- MgCd2STe2(11-20) surface (P3m1, trigonal), film thickness 4.4 Å: r2SCAN+D4 ionisation energy 6.04 eV
- WPd4Au (Pmmm), (110) surface, 6.8 Å film: MS-PBEl average DOS within approximately ±0.2 eV of the Fermi level 0.570 states/eV per atom
- Mg15Bi (P-6m2): r²SCAN a-axis length 6.398 Å, lattice constant c 10.31 Å
- BaGa4O7 (C2/c), neutral Ga vacancy (site 2 of 2), 24-atom cell, from the pure elements: HSE defect formation enthalpy ΔH_f 10.08 eV